Calculated properties

Crystal  Functional  Smallest Sn-I interatomic distance, central atom to ligand [Å]  Longest center-to-ligand Sn-I distance [Å]  Intrinsic atomic orbital (IAO) charge of the central Sn atom [e]  Central-atom Sn charge from Bader charge analysis [e]  Central atom–central atom distance [Å]
gaseous [SnI2]2  PBE0-D3(BJ)  2.755  2.990  0.42  0.96  3.861